DFT results

- KSn₂Cl₅ (I4/mcm, no. 140), at 4 GPa: r²SCAN lowest Γ-point phonon frequency excluding acoustic modes (imaginary reported as negative) 48.92 1/cm, mean electronic dielectric constant ε∞ 4.638, direction-averaged n(0) 2.154